DFT results

bare Ni(111), ordered monolayer of the alkyne C8H6 (R-C≡CH → RCC* + ½ H2, R = phenyl), 3.85 molecules per nm², 2 per cell by r2SCAN+rVV10 on rev-vdW-DF2 geometries (remark: not checked against measurements; uncertain by about 0.2 μB) → adsorbate-induced shift in the spin moment of the FM slab -1.5 μB per molecule